HSE12s predicts that a S substitutional on P (S_P) in a sheet of CrPO₅ (1 in every 4 substituted) (remark: doubtful: differences from other cells or methods may come from unequal k-meshes, smearings or other settings) has a computed widest gap near the Fermi level of 2.955 eV, a computed gap between filled and empty levels of 0.000 eV and a largest spin moment on one atom of 1.438 μB.
HSE03 gives CsK₂AsO₄ in I4̄2m, tetragonal a computed band gap of 4.98 eV.
MVS gives Ag₃BrI₂(010) surface in Imm2, orthorhombic (13.5 Å thick film) an electron affinity of 3.88 eV.
DFT-HSE06 gives B11 TiAg(101) surface in P4/nmm, tetragonal (10.8 Å thick film) (remark: doubtful) a density of states within about 0.2 eV of the Fermi level of 0.450 states/eV per atom.
DFT-PBEsol gives In₂B₂PAs₃(010) surface in Cm, monoclinic (7.5 Å thick film) a computed band gap of 0.21 eV.
MACE-MPA-0 (machine-learned potential) gives BaLaPd₂P₂(112̄0) surface in P3̄m1, trigonal (6.3 Å thick film) a surface energy of 1.03 J/m².
DFT-HSE06 predicts that a neutral P-on-As antisite (next to 3 Al and 1 In) in In3AlP3As in R3m (48-atom cell) has a computed widest gap near the Fermi level of 1.397 eV and a computed gap between filled and empty levels of 1.397 eV.
N12-SX gives Cd₂HgSeTe₂(010) surface in Cm, monoclinic (6.8 Å thick film) a computed smallest direct gap of 1.917 eV.
DFT (LDA) predicts that Pd₃Cu₅ in Cmmm, orthorhombic (remark: doubtful: it includes the strain energy of another functional's geometry) has a formation energy of -0.07 eV per atom.
DFT-HSE06 predicts that the (11-20) surface of Zr4SiC2P in P-6m2 (6.7 Å film) has a density of states within about 0.2 eV of the Fermi level of 0.429 states/eV per atom.
DFT-r2SCAN predicts that a Co substitutional on Al (Co_Al) in tetragonal Pt₃Al in P4/mbm, tetragonal (1 in every 8 substituted) has a density of states within about 0.4 eV of the Fermi level of 0.593 states/eV per atom, a spin polarisation near the Fermi level of -7.54 % and a largest spin moment on one atom of 2.396 μB.
optB88-vdW predicts that CaYPt₂ in Fm3̄m, cubic has a density of states within about 0.2 eV of the Fermi level of 0.436 states/eV per atom and a mean Fermi velocity of 7.960 10⁵ m/s.
MACE-MPA-0 (machine-learned potential) predicts that BaPb₂Nb₂O₈ in R3m, rhombohedral has a volume of 17.9 Å³ per atom.
DFT-r2SCAN gives the (11-20) surface of FeCoPt in P-6m2 (6.1 Å film) a density of states within about 0.2 eV of the Fermi level of 0.726 states/eV per atom, a spin polarisation near the Fermi level of -64.17 % and a largest spin moment on one atom of 3.163 μB.
DFT-HSE06 predicts that a neutral vacant F site (Va_F) in CaCrF₆ in R3̄, rhombohedral (32 atoms per supercell) (remark: doubtful) has a computed widest gap near the Fermi level of 1.837 eV.
DFT-r2SCAN predicts that a Sc substitutional on Mo (Sc_Mo) in AlB2-type molybdenum diboride (1 in every 8 substituted) has a lattice constant a of 3.032 Å, a lattice constant c of 3.318 Å, a mean distance from the doped site to its 12 nearest neighbours of 2.420 Å and a change in volume per atom of 0.864 %.
HISS predicts that Ca₅Ag in P4/mmm, tetragonal has a density of states within about 0.2 eV of the Fermi level of 0.825 states/eV per atom.
PBEsol+DMFT gives TiCo in Pm-3m a largest lasting moment of a d shell in the paramagnet of 0.428 μB and a largest instantaneous moment of a d shell of 1.626 μB.
DFT-r2SCAN gives PdNi₃(112̄0) surface in R3̄m, rhombohedral (7.7 Å thick film) a magnetic moment of 0.64 μB per atom.
DFT-HSE06 gives a Cl substitutional on O (Cl_O) (next to 6 Cd) in Cd₄HgO₅ in C2/m, monoclinic (1 in every 15 substituted) a density of states within about 0.4 eV of the Fermi level of 0.039 states/eV per atom.
DFT-r2SCAN gives the (100) surface of BaCaLa in P4/nmm (5.9 Å film) (remark: doubtful) a density of states within about 0.2 eV of the Fermi level of 1.591 states/eV per atom.
DFT-HSE06 predicts that rock-salt TmAs in Fm-3m has a magnetic moment of 0.83 μB per atom.
DFT-r2SCAN gives AgCdAlTe₃(010) surface in Cm, monoclinic (6.6 Å thick film) an ionization energy of 5.43 eV.
SCAN+rVV10 predicts that Au₄Ga₃Sn₃ in P3m1, trigonal has a density of states within about 0.4 eV of the Fermi level of 0.324 states/eV per atom.